DFT results

Formula  Space group  Case  Method  Remark  E_mig for 3D diffusion [eV]
cuprite Cu₂O  No. 224  Zn diffusing interstitially, doubly positive  r2SCAN  In r2SCAN a form with the displaced host atom further from the guest, or the host further rearranged, lies up to 0.1 eV below the lowest compact form; The lowest form's or the saddle's largest moves, in the smaller cell and then in HSE06, add up to over 0.8 Å, so HSE06's value is less sure  0.33